ordered Ba$_{0.5}$Ca$_{1.5}$LaSbO$_{6}$ in P1, no. 1 by r2SCANh -> optical dielectric constant 3.72, lowest zone-centre optical mode frequency 81 cm^-1, highest Γ-point phonon frequency including LO–TO splitting 711 cm^-1
LuAG (lutetium aluminum garnet) by r2SCAN0 -> optical dielectric constant 3.20, lowest zone-centre optical mode frequency 92 cm^-1, highest Γ-point phonon frequency including LO–TO splitting 909 cm^-1
Sr$_{2}$HfO$_{4}$ in P4$_{2}$/ncm, no. 138 by r2SCAN0 -> optical dielectric constant 3.44, lowest zone-centre optical mode frequency 44 cm^-1, highest Γ-point phonon frequency including LO–TO splitting 846 cm^-1
Rb2HgSnTe4 in I-42m by HSEsol -> optical dielectric constant 6.97, lowest zone-centre optical mode frequency 32 cm^-1, highest Γ-point phonon frequency including LO–TO splitting 205 cm^-1
Ca$_{2}$PdH$_{4}$ in I4/mmm, no. 139 by HSEsol -> optical dielectric constant 10.65, lowest zone-centre optical mode frequency 122 cm^-1, highest Γ-point phonon frequency including LO–TO splitting 1833 cm^-1
ScGaO$_{3}$ in C2/m, no. 12 by r²SCAN -> optical dielectric constant 3.85, min. optical phonon freq. 95 cm^-1, highest Γ-point phonon frequency including LO–TO splitting 798 cm^-1, Pekar factor 1/ε$_{∞}$ − 1/ε_0 0.1792
Bi$_{6}$O$_{8}$S in R$\bar{3}$, no. 148 by r2SCANh -> optical dielectric constant 5.79, lowest zone-centre optical mode frequency 57 cm^-1, highest Γ-point phonon frequency including LO–TO splitting 648 cm^-1
K2W(O2)4 in R-3c by r2SCANh -> optical dielectric constant 2.53, lowest zone-centre optical mode frequency 27 cm^-1, highest Γ-point phonon frequency including LO–TO splitting 959 cm^-1
CaNi(CO3)2 in R-3 by HSE06, on the structure from r2SCAN+U -> optical dielectric constant 2.90
Mg$_{2}$VO$_{3}$ in Immm, no. 71 by HSE06, on the structure from r2SCAN+U -> optical dielectric constant 3.69
geikielite (MgTiO3) in R-3 by HSE -> optical dielectric constant 4.10, lowest zone-centre optical mode frequency 224 cm^-1, highest Γ-point phonon frequency including LO–TO splitting 829 cm^-1
chalcopyrite silver aluminium selenide by r2SCANh -> optical dielectric constant 5.76, lowest zone-centre optical mode frequency 30 cm^-1, highest Γ-point phonon frequency including LO–TO splitting 396 cm^-1
La$_{4}$Ce$_{7}$O$_{20}$ in P$\bar{1}$, no. 2 by r²SCAN -> optical dielectric constant 5.61, lowest zone-centre optical mode frequency 83 cm^-1, highest Γ-point phonon frequency including LO–TO splitting 588 cm^-1, mean polar phonon frequency 203 cm^-1
CuPt-ordered Ga$_{0.5}$Al$_{0.5}$As by HSE06+D3 -> optical dielectric constant 9.20, lowest zone-centre optical mode frequency 68 cm^-1, highest Γ-point phonon frequency including LO–TO splitting 405 cm^-1
LiInCr4S8 in F-43m by HSE06, on the structure from r2SCAN -> optical dielectric constant 7.09
dysprosium stannate in Fd$\bar{3}$m, no. 227 by r2SCAN0 -> optical dielectric constant 3.67, lowest zone-centre optical mode frequency 62 cm^-1, highest Γ-point phonon frequency including LO–TO splitting 788 cm^-1
wakefieldite (yttrium orthovanadate) by r²SCAN -> optical dielectric constant 3.96, lowest zone-centre optical mode frequency 92 cm^-1, highest Γ-point phonon frequency including LO–TO splitting 967 cm^-1, mean polar phonon frequency 246 cm^-1
NiVO$_{3}$ in P$\bar{1}$, no. 2 by HSE06, on the structure from r2SCAN+U -> optical dielectric constant 5.72
Sc$_{3}$Ga$_{5}$O$_{12}$ in Ia$\bar{3}$d, no. 230 by r²SCAN -> optical dielectric constant 4.18, lowest zone-centre optical mode frequency 86 cm^-1, highest Γ-point phonon frequency including LO–TO splitting 795 cm^-1
dolomite-type SrSn(BO$_{3}$)$_{2}$ by r2SCANh -> optical dielectric constant 2.93, lowest zone-centre optical mode frequency 122 cm^-1, highest Γ-point phonon frequency including LO–TO splitting 1412 cm^-1
thortveitite-type cadmium pyrovanadate by r2SCANh -> optical dielectric constant 4.02, lowest zone-centre optical mode frequency 84 cm^-1, highest Γ-point phonon frequency including LO–TO splitting 1015 cm^-1
NaErTi2O6 in Pmn21 by r2SCANh -> optical dielectric constant 5.12, lowest zone-centre optical mode frequency 100 cm^-1, highest Γ-point phonon frequency including LO–TO splitting 833 cm^-1
DyTiO$_{3}$Cl in C2/m, no. 12 by HSE -> optical dielectric constant 4.00, lowest zone-centre optical mode frequency 86 cm^-1, highest Γ-point phonon frequency including LO–TO splitting 829 cm^-1
BaAg$_{2}$SnS$_{4}$ in I222, no. 23 by r2SCANh -> optical dielectric constant 5.58, lowest zone-centre optical mode frequency 47 cm^-1, highest Γ-point phonon frequency including LO–TO splitting 376 cm^-1